Calculated properties

Compound	Symmetry	Case	Functional	Remark	Electron work function [eV]
(0 1 0)-oriented monoclinic Pd<sub>5</sub>Au<sub>2</sub>Zn<sub>2</sub> surface	No. 12	slab thickness = 7.9 Å	SG4	-	4.82
LaY<sub>4</sub>Au<sub>5</sub>	-	(110) slab, around 10 angstroms thick, outermost gold swapped out for silver	r2SCAN	-	3.27
Hf2AgZn2	P4/mbm	(100) surface, 10.0 Å film	r2SCAN+rVV10	-	3.78
Ta4Mo3	C2/m	(100) surface, 10.1 Å film	HSE06	-	4.11
(0 0 1)-oriented orthorhombic Sc<sub>6</sub>Ru<sub>5</sub>Ge surface	No. 71	slab thickness = 13.5 Å	PBEsol	-	4.07
CaPtAl	-	(10-10) film, about 12 Å thick (on the ordered crystal's own axes), with Zr for the outermost Ca	PBEsol	-	3.66
(1 0 0)-oriented ThCr2Si2-type SrCo<sub>2</sub>Si<sub>2</sub> surface	No. 139	slab thickness = 7.8 Å	BLYP	-	3.43
(0 0 1)-oriented orthorhombic Nb<sub>6</sub>Mo<sub>5</sub>Ru surface	No. 71	slab thickness = 13.5 Å	r2SCAN+D3(BJ)-ATM	-	4.51
(0 0 1)-oriented monoclinic SrRh<sub>2</sub>As<sub>2</sub> surface	No. 14	slab thickness = 8.4 Å	HSE06	doubtful	4.02
(1 0 0)-oriented orthorhombic ZrIrP surface	No. 62	slab thickness = 16.2 Å	r2SCAN+SOC	-	4.57
(1 0 1)-oriented tetragonal RuCuAl<sub>4</sub> surface	No. 125	slab thickness = 11.7 Å	HSE06	-	4.70
(1 1 1)-oriented L12 YbIn<sub>3</sub> surface	-	slab thickness = 13.2 Å	MVS	-	3.87